Computed values

Formula	Space group	System	Functional	Calculated band gap [eV]	measured
Li2TaNbO6	R3	-	r²SCAN0	6.1	-
wurtzite SiGe(101̄0) slab	P6₃mc, No. 186	H-capped slab of thickness 10.2 Å	DFT-r2SCAN	1.1	Si0.5Ge0.5 (alloy, amorphous): optical gap 1.43 eV (film, hydrogenated a-Si,Ge:H, about 50 at.% Ge, magnetron sputtered, Tauc plot)